First-principles data

Task: estimate the r²SCAN+rVV10 result for a surface Co atom (bonded to 9 Co, and to C and O of the adsorbate; level with the adsorbate-free surface's top heavy atom) beside intact adsorbed CF3COOH on Co(0001) (clean surface) (coverage 1.19 per nm²).
Answer: min. Co-Co bond distance 2.39 Å, upper end of the Co–Co bond-length range 2.62 Å, r(Co_surf–C_ads) 1.92 Å and r(Co_surf–O_ads) 2.23 Å